When the thermal ALD process for NbSi2 with NbBr5 as the first precursor and SiH2I2 as the second reactant on Si-terminated NbSi2(10-12) (doses: 10 Pa for 2 s then 100 Pa for 10 s, with 5 s purges) is calculated with a mean-field microkinetic model on rev-vdW-DF2 (worse than guessing on published processes) (remark: this model missed its lab check; some by-products' volatility is assumed; saturation is unsure, as dense layers rebuild the surface; no growth of NbSi2, with solid Nb3Br8 favoured; that may be false, as this functional puts deposition too far uphill; not yet steady), the net growth per cycle (GPC) of Nb at 100 °C is 0.00 atoms/nm² and the net growth per cycle (GPC) of Si at 100 °C is -0.022 atoms/nm².